DFT results

| Crystal | Symmetry | Case | Functional | Remark | Result |
|---|---|---|---|---|---|
| InAlTe2 | I4/mcm, No. 140 | holes in the valence band | HSE06 + spin-orbit coupling | - | Seebeck coefficient at 900 K and a carrier concentration of 1e+18 cm⁻³ 34 uV/K; Seebeck coefficient at 900 K and a carrier concentration of 1e+19 cm⁻³ 101 uV/K; Seebeck coefficient at 900 K and a carrier concentration of 1e+20 cm⁻³ 169 uV/K; Seebeck coefficient at 900 K and a carrier concentration of 1e+21 cm⁻³ 46 uV/K |
| Hf3SiO8 | P-43m, No. 215 | holes in the valence band | HSE06 + spin-orbit coupling | The holes are so heavy that they may hop rather than move in bands, which the calculation assumes | Seebeck coefficient at 900 K and a carrier concentration of 1e+18 cm⁻³ 913 uV/K; Seebeck coefficient at 900 K and a carrier concentration of 1e+19 cm⁻³ 715 uV/K; Seebeck coefficient at 900 K and a carrier concentration of 1e+20 cm⁻³ 517 uV/K; Seebeck coefficient at 900 K and a carrier concentration of 1e+21 cm⁻³ 317 uV/K |
| Y2WO6 | P2/c | electrons | r2SCAN + spin-orbit coupling | The electrons are so heavy that they may hop rather than move in bands, which the calculation assumes | Seebeck coefficient at 900 K and a carrier concentration of 1e+18 cm⁻³ -828 uV/K; Seebeck coefficient at 900 K and a carrier concentration of 1e+19 cm⁻³ -630 uV/K; Seebeck coefficient at 900 K and a carrier concentration of 1e+20 cm⁻³ -431 uV/K; Seebeck coefficient at 900 K and a carrier concentration of 1e+21 cm⁻³ -231 uV/K |
| Ba2YCu5S6 | C2/m | holes | HSE06 + spin-orbit coupling | - | Seebeck coefficient at 900 K and a carrier concentration of 1e+18 cm⁻³ 687 uV/K; Seebeck coefficient at 900 K and a carrier concentration of 1e+19 cm⁻³ 489 uV/K; Seebeck coefficient at 900 K and a carrier concentration of 1e+20 cm⁻³ 297 uV/K; Seebeck coefficient at 900 K and a carrier concentration of 1e+21 cm⁻³ 132 uV/K |
| half-Heusler TiRhSb | F-43m, No. 216 | holes in the valence band | r2SCAN + spin-orbit coupling | The undoped crystal's own electrons and holes change the coefficient by 10 μV/K or more up to 10¹⁹ per cm³ at 900 K, and the second set's often at heavier doping and lower temperature too. Those values hang on the gap, and on giving electrons and holes the same relaxation time | Seebeck coefficient at 900 K and a carrier concentration of 1e+18 cm⁻³ 250 uV/K; Seebeck coefficient at 900 K and a carrier concentration of 1e+19 cm⁻³ 545 uV/K; Seebeck coefficient at 900 K and a carrier concentration of 1e+20 cm⁻³ 378 uV/K; Seebeck coefficient at 900 K and a carrier concentration of 1e+21 cm⁻³ 199 uV/K |
| aluminum molybdate | Pbcn, No. 60 | holes in the valence band | HSE06 | - | Seebeck coefficient at 900 K and a carrier concentration of 1e+18 cm⁻³ 818 uV/K; Seebeck coefficient at 900 K and a carrier concentration of 1e+19 cm⁻³ 620 uV/K; Seebeck coefficient at 900 K and a carrier concentration of 1e+20 cm⁻³ 422 uV/K; Seebeck coefficient at 900 K and a carrier concentration of 1e+21 cm⁻³ 228 uV/K |
| K3ErV2O8 | P-3m1 | holes | r2SCAN + spin-orbit coupling | - | Seebeck coefficient at 900 K and a carrier concentration of 1e+18 cm⁻³ 854 uV/K; Seebeck coefficient at 900 K and a carrier concentration of 1e+19 cm⁻³ 655 uV/K; Seebeck coefficient at 900 K and a carrier concentration of 1e+20 cm⁻³ 457 uV/K; Seebeck coefficient at 900 K and a carrier concentration of 1e+21 cm⁻³ 259 uV/K |
| lithium gallium sulfide | Pna21, No. 33 | holes in the valence band | r2SCAN + spin-orbit coupling | - | Seebeck coefficient at 900 K and a carrier concentration of 1e+18 cm⁻³ 733 uV/K; Seebeck coefficient at 900 K and a carrier concentration of 1e+19 cm⁻³ 535 uV/K; Seebeck coefficient at 900 K and a carrier concentration of 1e+20 cm⁻³ 340 uV/K; Seebeck coefficient at 900 K and a carrier concentration of 1e+21 cm⁻³ 162 uV/K |
| zinc silicate-III | - | conduction electrons | HSE06 + spin-orbit coupling | - | Seebeck coefficient at 900 K and a carrier concentration of 1e+18 cm⁻³ -515 uV/K; Seebeck coefficient at 900 K and a carrier concentration of 1e+19 cm⁻³ -319 uV/K; Seebeck coefficient at 900 K and a carrier concentration of 1e+20 cm⁻³ -141 uV/K |
| magnesium boron nitride | P4/mmm, No. 123 | holes in the valence band | r2SCAN + spin-orbit coupling | The undoped crystal's own electrons and holes change the coefficient by 10 μV/K or more up to 10¹⁸ per cm³ at 600 K and up to 10¹⁹ at 900 K, and the second set's often at heavier doping and lower temperature too. Those values, of which some even have their sign reversed, hang on the gap, and on giving electrons and holes the same relaxation time. r2SCAN usually makes a gap too narrow. HSE06 gives these bands a gap of 1.26 eV | Seebeck coefficient at 900 K and a carrier concentration of 1e+18 cm⁻³ -32 uV/K; Seebeck coefficient at 900 K and a carrier concentration of 1e+19 cm⁻³ 428 uV/K; Seebeck coefficient at 900 K and a carrier concentration of 1e+20 cm⁻³ 413 uV/K; Seebeck coefficient at 900 K and a carrier concentration of 1e+21 cm⁻³ 217 uV/K |
| GeS2 | I-42d | electrons | r2SCAN + spin-orbit coupling | - | Seebeck coefficient at 900 K and a carrier concentration of 1e+18 cm⁻³ -754 uV/K; Seebeck coefficient at 900 K and a carrier concentration of 1e+19 cm⁻³ -556 uV/K; Seebeck coefficient at 900 K and a carrier concentration of 1e+20 cm⁻³ -360 uV/K; Seebeck coefficient at 900 K and a carrier concentration of 1e+21 cm⁻³ -185 uV/K |
| BiTe2 | C2/m, No. 12 | holes in the valence band | r2SCAN + spin-orbit coupling | The undoped crystal's own electrons and holes change the coefficient by 10 μV/K or more up to 10¹⁹ per cm³ at 300 K, up to 10¹⁹ at 600 K and up to 10²⁰ at 900 K, and the second set's often at heavier doping and lower temperature too. Those values hang on the gap, and on giving electrons and holes the same relaxation time. r2SCAN usually makes a gap too narrow. HSE06 gives these bands a gap of 0.15 eV | Seebeck coefficient at 900 K and a carrier concentration of 1e+18 cm⁻³ 15 uV/K; Seebeck coefficient at 900 K and a carrier concentration of 1e+19 cm⁻³ 42 uV/K; Seebeck coefficient at 900 K and a carrier concentration of 1e+20 cm⁻³ 174 uV/K; Seebeck coefficient at 900 K and a carrier concentration of 1e+21 cm⁻³ 94 uV/K |
| 2H-copper gallium oxide | - | holes in the valence band | r2SCAN + spin-orbit coupling | The undoped crystal's own electrons and holes change the coefficient by 10 μV/K or more up to 10¹⁸ per cm³ at 900 K, and the second set's often at heavier doping and lower temperature too. Those values hang on the gap, and on giving electrons and holes the same relaxation time. r2SCAN usually makes a gap too narrow. HSE06 gives these bands a gap of 2.44 eV | Seebeck coefficient at 900 K and a carrier concentration of 1e+18 cm⁻³ 797 uV/K; Seebeck coefficient at 900 K and a carrier concentration of 1e+19 cm⁻³ 693 uV/K; Seebeck coefficient at 900 K and a carrier concentration of 1e+20 cm⁻³ 496 uV/K; Seebeck coefficient at 900 K and a carrier concentration of 1e+21 cm⁻³ 295 uV/K |
| NASICON-type lithium indium phosphate | R-3, No. 148 | conduction electrons | r2SCAN + spin-orbit coupling | - | Seebeck coefficient at 900 K and a carrier concentration of 1e+18 cm⁻³ -565 uV/K; Seebeck coefficient at 900 K and a carrier concentration of 1e+19 cm⁻³ -368 uV/K; Seebeck coefficient at 900 K and a carrier concentration of 1e+20 cm⁻³ -181 uV/K |
| KBPO4F | Cc, No. 9 | conduction electrons | r2SCAN + spin-orbit coupling | - | Seebeck coefficient at 900 K and a carrier concentration of 1e+18 cm⁻³ -562 uV/K; Seebeck coefficient at 900 K and a carrier concentration of 1e+19 cm⁻³ -365 uV/K; Seebeck coefficient at 900 K and a carrier concentration of 1e+20 cm⁻³ -180 uV/K |
| Pb3ZrTi2O9 | Cm, No. 8 | holes in the valence band | HSE06 + spin-orbit coupling | - | Seebeck coefficient at 900 K and a carrier concentration of 1e+18 cm⁻³ 632 uV/K; Seebeck coefficient at 900 K and a carrier concentration of 1e+19 cm⁻³ 434 uV/K; Seebeck coefficient at 900 K and a carrier concentration of 1e+20 cm⁻³ 241 uV/K; Seebeck coefficient at 900 K and a carrier concentration of 1e+21 cm⁻³ 81 uV/K |